Task: estimate the r2SCAN result for TiRh5Zn4 [P4/mmm] (remark: metallic, and in good metals electrons carry most of the heat).
Answer: ratio of bulk to shear moduli (K/G) 2.38, speed of longitudinal sound waves 5.54 km/s, shear-wave speed cs 2.88 km/s, average sound velocity 3.22 km/s, Debye temperature θD 402 K and theoretical minimum κL 1.1 W/m·K

Task: estimate the r2SCAN result for Pd4PtAu7 [P-3m1, trigonal].
Answer: imaginary dielectric function ε2 (interband only) at 3 eV 9.7 and imaginary dielectric function ε2 (interband only) at 5 eV 4.9

Q: What does r2SCAN give for PbNb3S6 [P63/mcm]?
A: The elastic constant C11 is 164 GPa, the elastic constant C12 is 47.1 GPa, the elastic constant C13 is 26.4 GPa, the elastic constant C33 is 106 GPa and the elastic constant C44 is 28.1 GPa.

Q: What does r2SCAN+rVV10 give for BaSm2Te4 [Pnma, orthorhombic]?
A: The electron effective mass for density of states calculations is 0.54 m_0, the conduction band effective density of states Nc at 300 K is 9.8e+18 cm⁻³, the energy separation to the next conduction band is 0.20 eV, the mh* is 0.55 m_0, the hole DOS effective mass is 0.87 m_0 and the effective density of states at the valence band edge at 300 K is 2e+19 cm⁻³.